Calculated properties

PBEsol predicts that the band of the symmetric C-H stretch of CH3 bonded to O (2 modes per cell) at the reacting site after the step O-Hf(OMe)3* + H2O → O-Hf(OH)(OMe)2* + MeOH (earlier: Hf(OMe)4 monomer binds at O-H and loses OMe as MeOH) on (101) surface of α-cristobalite SiO2 with 4.9 Q³ silanols/nm² (1.6 nm² cell) (remark: not checked against measurements; the product may have lower forms; rough, from few k-points) has an in-plane infrared intensity I_x + I_y per cell of 95 km/mol.